Calculated properties

Task: estimate the r2SCAN+rVV10//rev-vdW-DF2 result for scission of surface-bound BHN(CH₃)₂ into surface-bound N(CH₃)₂ and BH on Mo(110) (remark: not checked against measurements).
Answer: Δ_rE for separately adsorbed species 0.37 eV

Task: estimate the rev-vdW-DF2 result for the surface reaction HCOO_ads → HCO_ads + O_ads on single-crystal W(110) (remark: not checked against measurements).
Answer: Δ_rE for separately adsorbed species -1.67 eV

Task: estimate the r2SCAN+rVV10//rev-vdW-DF2 result for scission of surface-bound CHNC into surface-bound CH and CN on Ru(0001) (remark: not checked against measurements).
Answer: Δ_rE for separately adsorbed species -1.05 eV

Q: What does RPBE//rev-vdW-DF2 give for dissociation of adsorbed cyclo[CCH₂CH₂CHCHCH₂CH₂CH] into cyclo[CCH₂CH₂CHCHCHCH₂CH]* and H* on Rh(211) (remark: not checked against measurements)?
A: The Δ_rE for separately adsorbed species is -0.15 eV.